compound	space group	case	functional	remark	result
tetragonal strontium hafnium titanium oxide Sr₂HfTiO₆	I4/m	-	LAK	doubtful	directionally averaged hole effective mass (harmonic mean) 1.905 mₑ
hexagonal tin germanide SnGe₃	P6₃mc	+1.5% [0001] uniaxial strain	GFN1-xTB (tight binding)	-	strain energy 1.630 meV/atom; stress along the uniaxial loading direction (positive for tension) 1.260 GPa
orthorhombic zirconium titanium nitride ZrTiN	Pmn2₁	-	r²SCAN	-	DOS near EF (about ±0.2 eV) 0.456 states/eV per atom
cubic barium zirconium titanium oxide Ba₂ZrTiO₆	Fm3̄m	+1% [110] uniaxial strain	PBE0+D3(BJ)	-	computed direct band gap 4.613 eV